Formula; Space group; Case; Theory; Remark; Substitution energy [eV]
In6Ga2As5Sb3; No. 6; substitutional Si impurity at the As site (Si(As)) (site 3 of 5), sublattice concentration 1/10; OFR2; doubtful: it includes the strain energy of another functional's geometry; 1.25
NbSn3S7Se; No. 156; substitutional In impurity at the Sn site (In(Sn)) (site 3 of 3), sublattice concentration 1/9; r2SCAN+D3(BJ); -; 0.56
chalcopyrite magnesium silicon phosphide; -; substitutional Rh impurity at the Si site (Rh(Si)), sublattice concentration 1/10; r2SCAN; -; 1.64
Ag2CuTiS4; I-42m; Cr substituting for Ti, 1 in 4; r2SCAN; -; 2.22
Sn3Ge2Si7; P3m1; P substituting for Si (site 7 of 7), 1 in 21; r2SCAN; -; 0.06
tetragonal perovskite lead titanate; -; substitutional C impurity at the O site (C(O)) (1-fold site), sublattice concentration 1/18; r2SCAN; -; 8.01
corundum-type titanium(III) oxide; No. 167; substitutional Y impurity at the Ti site (Y(Ti)), sublattice concentration 1/16; r2SCAN+D3(BJ)-ATM; -; -0.58
Y2Ir4CuP3; No. 115; substitutional Te impurity at the P site (Te(P)) (4-fold site), sublattice concentration 1/12; r2SCAN-L; doubtful: it includes the strain energy of another functional's geometry; 1.47
anorpiment (arsenic trisulfide); No. 2; substitutional Pb impurity at the As site (Pb(As)) (site 1 of 4), sublattice concentration 1/16; rVV10; -; 0.26
LiNbO3-type zinc metagermanate; -; substitutional Mn impurity at the Zn site (Mn(Zn)), sublattice concentration 1/8; WC; doubtful: it includes the strain energy of another functional's geometry; 0.45
stannite Cu2HgGeS4; No. 121; substitutional P impurity at the Hg site (P(Hg)), sublattice concentration 1/4; r2SCAN; -; 2.04
HfZrNb2N4; P-1; O substituting for N (next to 1 Hf, 3 Nb and 2 Zr), 1 in 16; SevenNet-0 (machine-learned potential); -; -0.63
silver dicyanamide (AgC2N3); No. 62; substitutional Mo impurity at the Ag site (Mo(Ag)), sublattice concentration 1/8; SCAN+rVV10; doubtful: it includes the strain energy of another functional's geometry; 2.07
MgScNb2N4; No. 10; substitutional C impurity at the N site (C(N)) (next to 2 Mg, 3 Nb and 1 Sc), sublattice concentration 1/16; MS-PBEl; doubtful: it includes the strain energy of another functional's geometry; 1.32
LaO2; No. 71; substitutional Zr impurity at the La site (Zr(La)), sublattice concentration 1/10; r2SCAN-L; doubtful: it includes the strain energy of another functional's geometry; 0.87
1T-hafnium ditelluride; No. 164; substitutional Se impurity at the Te site (Se(Te)), sublattice concentration 1/18; PET-MAD-S 1.6 (machine-learned potential); doubtful: it includes the strain energy of another functional's geometry; -0.78
zinc gallium selenide (ZnGa2Se4); No. 111; substitutional As impurity at the Se site (As(Se)), sublattice concentration 1/16; r2SCAN+rVV10; -; 1.68
YZr4N4; No. 87; substitutional O impurity at the N site (O(N)), sublattice concentration 1/16; SOGGA11; doubtful: it includes the strain energy of another functional's geometry; -0.89
calcium pyroniobate (Ca2Nb2O7); No. 227; substitutional Y impurity at the Ca site (Y(Ca)), sublattice concentration 1/8; HSE06; doubtful: it includes the strain energy of another functional's geometry; -1.20
InAl2As2Sb; No. 119; substitutional Ge impurity at the As site (Ge(As)), sublattice concentration 1/10; AM05; doubtful: it includes the strain energy of another functional's geometry; 1.30
Y4AsSe3; No. 221; substitutional Te impurity at the Se site (Te(Se)), sublattice concentration 1/12; r2SCAN+SOC; doubtful: it includes the strain energy of another functional's geometry; 1.27
NbGaF6; No. 149; substitutional W impurity at the Nb site (W(Nb)), sublattice concentration 1/6; PBEsol; doubtful; 3.67
In4P3Sb; No. 1; substitutional Sn impurity at the In site (Sn(In)) (site 1 of 8), sublattice concentration 1/16; HSE06; doubtful: it includes the strain energy of another functional's geometry; 1.22
AgPd2AuO4; No. 10; substitutional S impurity at the O site (S(O)) (3-fold site), sublattice concentration 1/12; SevenNet-0 (machine-learned potential); -; 0.73